{"compound": "Al12Si", "space_group": "Im-3", "method": "r2SCAN", "magnetic moment [Bohr magnetons per atom]": 0.00}
{"compound": "HfSc3N", "space_group": "P-3m1", "method": "r2SCAN", "magnetic moment [Bohr magnetons per atom]": 0.00}
{"compound": "Bi2Hf2N", "space_group": "R-3m", "method": "vdW-DF-cx", "magnetic moment [Bohr magnetons per atom]": 0.00}
{"compound": "CuNdLi2OSeS", "space_group": "P4/nmm", "method": "r2SCAN+rVV10", "remark": "4f moments left out", "magnetic moment [Bohr magnetons per atom]": 0.00}